Simulation summary

DD-PBE0 on HSE06 geometries predicts that substitutional Ca on the Sn site in tetragonal rutile SnO2 (charge -1, spin 1/2, about Cs symmetry, nucleus: Ca with 6 O at 2.19 to 2.37 Å, part of the defect, 2.37 Å from the atom with the most spin) (remark: the isotropic part lacks core polarization) has an isotropic hyperfine coupling constant a_iso of ⁴³Ca of 2.37 MHz and an anisotropic ⁴³Ca hyperfine constant b (A∥ = a + 2b) of -0.11 MHz. r2SCAN on HSE06 geometries predicts that substitutional Ca on the Ga site adjacent to substitutional Fe on the Ga site in beta-Ga2O3 [C2/m] (charge +1, spin 3/2, on the Ga site with 6 O at a mean 2.00 Å and the Ga site with 6 O at a mean 2.00 Å, about C1 symmetry, nucleus: Ca with 6 O at 2.14 to 2.35 Å, part of the defect, 3.13 Å from the atom with the most spin) (remark: the ground state is unsure; the isotropic part lacks core polarization) has an isotropic hyperfine coupling constant a_iso of ⁴³Ca of -2.10 MHz and an anisotropic ⁴³Ca hyperfine constant b (A∥ = a + 2b) of -0.59 MHz. DD-PBE0 on HSE06 geometries predicts that substitutional Ca on the Al site adjacent to substitutional Ge on the Al site in α-Al2O3 [R-3c] (charge -1, spin 1/2, about C3 symmetry, nucleus: Ca with 6 O at 2.07 to 2.29 Å, part of the defect, 2.88 Å from the atom with the most spin) (remark: this charge is never the stable one; the isotropic part lacks core polarization) has an isotropic hyperfine coupling constant a_iso of ⁴³Ca of 0.73 MHz and an anisotropic ⁴³Ca hyperfine constant b (A∥ = a + 2b) of -0.11 MHz. HSE06 predicts that substitutional Ca on the Al site adjacent to substitutional Ga on the Al site in wurtzite AlN [P63mc] (charge 0, spin 1/2, about C1 symmetry, nucleus: Ca with 5 N at 2.18 to 2.92 Å, part of the defect, 2.22 Å from the atom with the most spin) (remark: the isotropic part lacks core polarization) has an isotropic hyperfine coupling constant a_iso of ⁴³Ca of -13.9 MHz and an anisotropic ⁴³Ca hyperfine constant b (A∥ = a + 2b) of -7.99 MHz. PBEsol on HSE06 geometries predicts that substitutional As on the N site adjacent to substitutional Ca on the Ga site in wurtzite GaN [P63mc] (charge +2, spin 1/2, about C1 symmetry, nucleus: Ca with 6 N at 2.17 to 2.65 Å and 2 Ga at 2.55 to 2.66 Å, part of the defect, 2.76 Å from the atom with the most spin) (remark: the isotropic part lacks core polarization) has an isotropic hyperfine coupling constant a_iso of ⁴³Ca of -13.1 MHz and an anisotropic ⁴³Ca hyperfine constant b (A∥ = a + 2b) of 0.29 MHz. PBEsol on HSE06 geometries gives substitutional Ca on the Y site adjacent to substitutional N on the O site in cubic Y2O3 (charge -1, spin 1/2, on the Y site with 6 O at a mean 2.28 Å, about C1 symmetry, nucleus: Ca with 5 O at 2.29 to 2.41 Å and 1 N at 2.51 Å, part of the defect, 2.51 Å from the atom with the most spin) (remark: the isotropic part lacks core polarization) an isotropic hyperfine coupling constant a_iso of ⁴³Ca of -7.09 MHz and an anisotropic ⁴³Ca hyperfine constant b (A∥ = a + 2b) of -3.13 MHz. PBEsol on HSE06 geometries predicts that substitutional Ca on the Hf site adjacent to substitutional Si on the Hf site in monoclinic HfO2 (charge -1, spin 1/2, about C1 symmetry, nucleus: Ca with 7 O at 2.19 to 2.78 Å, part of the defect, 2.78 Å from the atom with the most spin) (remark: this charge is never the stable one; the isotropic part lacks core polarization) has an isotropic hyperfine coupling constant a_iso of ⁴³Ca of -1.79 MHz and an anisotropic ⁴³Ca hyperfine constant b (A∥ = a + 2b) of -0.47 MHz.